First-principles data

Compound & Symmetry & Case & Method & Substitution energy [eV] \\
\hline
GeSi3 & P-4m2 & P substituting for Ge, 1 in 8 & MACE-MPA-0 (machine-learned potential) & -0.12 \\